Calculated properties

Within revTPSS, C15b CaMgNi₄ is found to have a net spin moment of 0.00 μ_B/atom.
ThCd₃ [P6₃/mmc] was studied in r²SCAN, where its net spin moment equals 0.00 μ_B/atom.
Na2Sn3O7 [Pnma] was studied in r²SCAN, where its net spin moment equals 0.00 μ_B/atom.
Within r²SCAN, Ba₂ZnAs₂ [Ibam] is found to have a net spin moment of 0.00 μ_B/atom.